crystal, space group, case, theory, remark, result
4H-SiC, -, "defect pair of titanium replacing silicon and hydrogen at an interstitial site, 4H polytype, charge -1, on the Si site with 4 C at 1.88 to 1.89 Å, atom: Si with 4 C at 1.86 to 1.92 Å, 1.9 Å from the defect", r2SCAN ΔSCF, such values missed their lab check; the frozen core may make Si's shifts 10 to 20% too large, "ΔEB(Si 2p) relative to the same site in the perfect lattice -0.46 eV; Si 2p XPS chemical shift vs. the mean of all silicon sites in the defect-free crystal -0.47 eV; initial-state term of ΔEB(Si 2p) (defective minus perfect crystal, same site) -0.40 eV; ΔEB(Si 2p) due to final-state effects (vs. the same site in the pristine host) -0.06 eV"
metathesis reaction BCl₂CH₃ + Al(CH₃)₃ → BCl(CH₃)₂ + Al(CH₃)₂Cl in the gas phase, -, -, ωB97M-V//ωB97X-D3(BJ), not checked against measurements, reaction enthalpy ΔHr (298 K) -96.9 kJ/mol; Gibbs free energy of the products relative to the reactants at 100 °C and 1 bar -100.2 kJ/mol; Gibbs free energy of the products relative to the reactants at 200 °C and 1 bar -101.3 kJ/mol; Gibbs free energy of the products relative to the reactants at 300 °C and 1 bar -102.2 kJ/mol; Gibbs free energy of the products relative to the reactants at 400 °C and 1 bar -103.2 kJ/mol
HfZrO₄, #7, "nitrogen at an interstitial site, net magnetization 1 μB (q = 0), 0 μB (q = -1)", DD-r2SCAN, -, (0/−1) level relative to the valence band maximum 3.07 eV; (0/−1) level's depth below the conduction band minimum 3.26 eV
Al(CH3)2 adsorbed on Al/Ni-terminated NiAl(110) precovered with 22.4 Ni per nm², -, 0.94 nm² cell, r2SCAN+rVV10//rev-vdW-DF2, the same calculation in rev-vdW-DF2 missed its lab check on clean surfaces; may include the slab's own magnetism; an adsorbed state may be short-lived, "ΔEf (vs. Al(s), CH₄(g), H₂(g)) -0.71 eV; coverage-induced change in adsorption energy from the clean surface (positive if weaker) -0.88 eV"
"the aqueous cleavage of the Si-H bond of SiH-H on an edge of a ten-atom cage cut from silicon and capped with H, as on a (100) face (a cluster model of silicon) by HF2⁻ with NH4⁺", -, "3 further explicit waters, etchant at 1 mol/L, its parts already together, associative path", PBE0-D3(BJ)/SMD//B3LYP-D4, this method missed its lab check, "largest free energy barrier at 25 °C measured from the reactants or any preceding minimum 85.0 kJ/mol; log10 k (Eyring, per bond, k in s⁻¹, 25 °C, 1 M preassociated etchant) -2.1"
clean Ag(111), -, "reaction AlMe3 → AlMe2* + Me* (dissociative adsorption), 1.15 nm² surface cell", RPBE//r2SCAN+rVV10, r2SCAN+rVV10 missed its lab check on barriers, "surface reaction barrier from the adsorbed reactant, E_act 0.72 eV; relative energy of the transition state (zero = separated reactants) 1.10 eV; energy barrier of the reverse step 0.01 eV; ΔE‡_overall, largest rise from any state to a subsequent one 1.10 eV"
a bilayer of SnSSe (Se-Sn-S from the bottom) on SnSe2 sliding from AbC AbC to AbC BcA stacking, -, "sites lettered from the bottom, anions in capitals, strained to a common lattice", rev-vdW-DF2, not checked against measurements, lattice constant 3.797 Å; change in the electrostatic potential step (top vacuum minus bottom vacuum) 1.7 mV; 2D ferroelectric polarization (half the magnitude of the out-of-plane dipole change per area on switching) 0.008 pC/m
clean anatase TiO₂(101), -, "F atom (bonded to Ti of the surface; F-surface Ti 1.75 Å) of reacted XeF2 (split into Xe (with no bond to the surface) and 2 × F (on Ti)), 0.86 nm⁻² coverage", r2SCAN ΔSCF on r2SCAN+rVV10 geometries, not checked against measurements; other products may be lower, "ΔBE(F 1s) vs. F bonded to Xe in XeF₂(g) -1.63 eV; F 1s BE shift, initial-state part (reference: F bonded to Xe in gas-phase XeF₂) -0.04 eV; final-state component ΔE_final of the F 1s shift from F bonded to Xe in XeF₂ gas -1.59 eV"
hydroxylated (101) face of α-cristobalite SiO₂ with 4.9 OH nm⁻² present as single silanols, -, "band of the bend of OH bonded to Si (mixed with the Si-O stretch of OH bonded to Si; motion of the slab's own bonds; the higher in wavenumber of 2 such; 2 modes per cell) at the reacting site after the step O-SiMe3* + MoO2Cl2 → O-MoO2Cl* + SiMe3Cl (earlier: SiMe3(NMe2) binds at O-H and loses NMe2 as HNMe2), cell area 1.6 nm²", rev-vdW-DF2, such values missed their lab check in r2SCAN+rVV10; the product may have lower forms, intensity-weighted band centre (harmonic) 959 cm^-1
polar orthorhombic (Pca21) ZrO2 with N on 1.56% of the anion sites and Cl on 1.56% of the anion sites, -, "stress-free, Zr32O62NCl cell", LDA, not checked against measurements, orientationally averaged ε∞ 5.60
rhombohedral BaTiO₃, -, yttrium replacing barium, r2SCAN, -, "Q_Bader(Y), q = +1 2.27 e"
F at the Σ3 (112)[1-10] symmetric tilt grain boundary in fcc Al, -, one solute atom per 0.78 nm², r2SCAN, this method missed its lab check, "segregation energy from its most stable form, off the lattice sites beside an empty Al site, in bulk Al (negative if bound) (most stable site) -0.53 eV"
metathesis reaction MoH₃Cl₂ + SiH₄ → MoH₄Cl + SiH₃Cl in the gas phase, -, -, ωB97X-D3(BJ), -, reacting Mo-Cl bond length in reactant 1 2.22 Å; MBO(Mo–Cl) for the reacting bond in the first reactant 1.10; Hirshfeld partial charge on the Mo atom of the first reactant 0.53 e; length of the silicon–hydrogen bond that reacts in the second reactant 1.48 Å; Mayer's bond order for the reacting silicon-hydrogen bond in the second-listed reactant 0.96; net atomic charge of Si in the second reactant from Hirshfeld analysis 0.29 e
HfN, #225, "randomly placed F atoms on N sites, c = 2.9/100 per lattice site, or 6% relative to N sites only", PBEsol, -, "root mean square deviation (RMSD) of atomic positions from the lattice sites 0.11 Å; greatest principal strain in any simulation cell with respect to the perfect crystal of equal volume, uncertain by ≤2 points 0.3 %"
bare W(100), -, "one impact of a neutral 25 eV He atom, incident along the normal, on a line that passes 1.16 Å from W at the top and 1.63 Å from W at the top, slab at 0 K, depths below the host's highest atom, negative above it", r2SCAN molecular dynamics, "one trajectory, not a mean", depth z of the projectile 0.4 fs into the simulation -3.32 Å; depth z of the projectile 2.3 fs into the simulation -2.67 Å; depth z of the projectile 4.1 fs into the simulation -2.02 Å; depth z of the projectile 6 fs into the simulation -1.37 Å; depth z of the projectile 8 fs into the simulation -0.73 Å; depth z of the projectile 10.3 fs into the simulation -0.11 Å
amorphous InGaZnO₄ with a surface OH density of 6.9 nm⁻², -, "band of the Si-C stretch of CH3 bonded to Si (mixed with the rock of CH3 bonded to Si; 2 modes per cell) at the reacting site after the step O-H* + O-SiMe2(NMe2)* → (O)2SiMe2* + HNMe2 (earlier: SiMe2(NMe2)2 binds at O-H and loses NMe2 as HNMe2), cell area 1.2 nm²", r2SCAN+rVV10, "such values missed their lab check in r2SCAN+rVV10; one small patch, and a learned potential made the glass; the product may have lower forms", intensity-weighted band centre (harmonic) 667 cm^-1; harmonic vibrational frequency upon H-to-D isotopic substitution 565 cm^-1